Calculated properties

## Ba2RhNi2 (space group R-3m), (10-10) surface, 3.7 Å film
DFT (PBEsol) results
remark: doubtful: a label or description may not fit the structure that was computed
net magnetization: 0.08 μB/atom

## VMnAl2 (1 1 0) surface (space group F-43m), slab thickness = 8.3 Å
r2SCAN meta-GGA results
remark: doubtful
net magnetization: 0.24 μB/atom

## Fe4Rh5Zn (1 0 1) surface (space group P4/mmm), slab thickness = 11.6 Å
HISS results
net magnetization: 1.86 μB/atom

## Cr2InCl6 (space group P-31m), (10-11) surface, 12.7 Å film
r2SCAN+rVV10 results
net magnetization: 0.78 μB/atom

## ZrTaRu, (110)-oriented slab, ≈11 Å thick, Ru → Co substitution at the outermost Ru sites
HSE06 hybrid DFT results
net magnetization: 0.06 μB/atom

## TaFe4Al3 (space group P4/mmm), (110) surface, 6.2 Å film
r2SCAN meta-GGA results
net magnetization: 0.97 μB/atom

## silver chromium thiophosphate (space group P2/c)
HSE06 hybrid DFT results
remark: not the ground state
net magnetization: 0.30 μB/atom

## PtCoGe (11-20) surface (space group P3m1), slab thickness = 6.1 Å
BEEF-vdW results
net magnetization: 0.48 μB/atom

## LaIrCoO6 (11-20) surface (space group P312), slab thickness = 5.0 Å
HSE06 hybrid DFT results
net magnetization: 0.33 μB/atom

## fcc cobalt
DFT (PBEsol) results
net magnetization: 1.61 μB/atom
observed: saturation moment per atom 1.7 μB (close-packed cubic)

## FePtNi (space group C2)
vdW-DF-cx results
net magnetization: 1.27 μB/atom

## Tl2LiMnH6 (space group P-3m1)
HSE06 hybrid DFT results
net magnetization: 0.20 μB/atom